DFT results

Crystal & System & Functional & Remark & Result \\
\hline
gas-phase protolysis Pt(MeCp)(CH3)3 + CH3C(O)OH → Pt(CH3C(O)O)(CH3)3 + MeCpH & MeCpH: 1-methylcyclopentadiene & ωB97M-V//ωB97X-D3(BJ) & this method missed its lab check on activation energies; part of the path wasn't followed, so the barrier may be higher & activation enthalpy at 298 K (from separated reactants, singlet path) 73.6 kJ/mol \\
homogeneous gas-phase protolytic reaction between RuF₅ and HCOOH producing Ru(HCOO)F₄ and HF & - & PW6B95-D3(BJ)//ωB97X-D3(BJ) & the same calculation in ωB97M-V missed its lab check on activation energies & activation enthalpy at 298 K (from separated reactants, quartet path) -55.1 kJ/mol \\
gas-phase oxidative addition WCp2 + GeH4 → WH(GeH3)Cp2 & - & ωB97M-V//ωB97X-D3(BJ) & this method missed its lab check on activation energies; strong spin-orbit coupling is left out & activation enthalpy at 298 K (from separated reactants, triplet path) 51.7 kJ/mol \\
the gas-phase ligand exchange Ga(CH3)3 + SiF4 → Ga(CH3)2F + SiF3CH3 & - & PBE0-D3(BJ)//ωB97X-D3(BJ) & not checked against measurements & activation enthalpy at 298 K (from separated reactants, singlet path) 66.6 kJ/mol \\
gas-phase oxidative addition NbCp(CO)3 + SiH2Cl2 → Nb(SiH2Cl)CpCl(CO)3 & - & PW6B95-D3(BJ)//ωB97X-D3(BJ) & the same calculation in ωB97M-V missed its lab check on activation energies; part of the path wasn't followed, so the barrier may be higher & activation enthalpy at 298 K (from separated reactants, singlet path) -32.3 kJ/mol \\
homogeneous gas-phase protolytic reaction between WCl₃F₂ and HF producing WCl₂F₃ and HCl & - & ωB97M-V//ωB97X-D3(BJ) & this method missed its lab check on activation energies; the saddle lies below the separated products; strong spin-orbit coupling is left out & activation enthalpy at 298 K (from separated reactants, doublet path) -26.7 kJ/mol \\
gas-phase reaction between In(CH₃)₃ and CF₃ yielding In(CH₂)(CH₃)₂ and CHF₃ by abstraction & - & PW6B95-D3(BJ)//ωB97X-D3(BJ) & the same calculation in ωB97M-V missed its lab check on activation energies & activation enthalpy at 298 K (from separated reactants, doublet path) 27.0 kJ/mol \\
gas-phase protolysis Mo(CH2CHCH2)Cp(CO)2 + HN(CH3)2 → Mo(N(CH3)2)Cp(CO)2 + CH3CHCH2 & - & r2SCAN-D4//ωB97X-D3(BJ) & the same calculation in ωB97M-V missed its lab check on activation energies & activation enthalpy at 298 K (from separated reactants, singlet path) 76.4 kJ/mol \\
SiF₄ + AlI₃ → SiF₃I + AlFI₂ (gas-phase ligand exchange) & - & PW6B95-D3(BJ)//ωB97X-D3(BJ) & not checked against measurements; the saddle lies below the separated products & activation enthalpy at 298 K (from separated reactants, singlet path) 34.9 kJ/mol \\
the gas-phase protolysis MoI4 + (CH3)2NNH2 → Mo(CH3N(CH3)NH)I3 + HI & - & PW6B95-D3(BJ)//ωB97X-D3(BJ) & the same calculation in ωB97M-V missed its lab check on activation energies & activation enthalpy at 298 K (from separated reactants, triplet path) 5.6 kJ/mol \\
homogeneous gas-phase protolytic reaction between ReF₆ and HCl producing ReClF₅ and HF & - & PW6B95-D3(BJ)//ωB97X-D3(BJ) & the same calculation in ωB97M-V missed its lab check on activation energies; strong spin-orbit coupling is left out & activation enthalpy at 298 K (from separated reactants, doublet path) 91.9 kJ/mol \\
the gas-phase oxidative addition IrH(PF3)3 + NH3 → IrH2(NH2)(PF3)3 & - & PBE0-D3(BJ)//ωB97X-D3(BJ) & the same calculation in ωB97M-V missed its lab check on activation energies; the saddle lies below the product; strong spin-orbit coupling is left out & activation enthalpy at 298 K (from separated reactants, singlet path) 79.7 kJ/mol \\